bcc Mo Σ13 (510)[001] symmetric tilt grain boundary containing Mn, one solute atom per 0.76 nm²; DFT (r2SCAN) (remark: this method missed its lab check); segregation energy from a substitutional site in bulk Mo (negative if bound) (most stable site): -0.41 eV
Mn at the coincidence-site interface formed by joining Mo(110) to Ru(0001), one solute atom per 1.05 nm², matched at 15:16 surface cells, rotated by 24.7°, Ru strained by 3% and 0.9%; RPBE (remark: not checked against measurements; an idealized interface, with no sites tried inside the Ru); segregation energy from a substitutional site in bulk Mo (negative if bound) (most stable site): -0.27 eV
Zr at the coincidence interface of Mo(110) with N-terminated TiN(111), one solute atom per 0.98 nm², matched at 14:13 surface cells, rotated by 0.8°, TiN strained by 0.2% and -2.7%; DFT-PBEsol (remark: not checked against measurements; an idealized interface, with no sites tried inside the TiN); segregation energy from a substitutional site in bulk Mo (negative if bound) (most stable site): -1.30 eV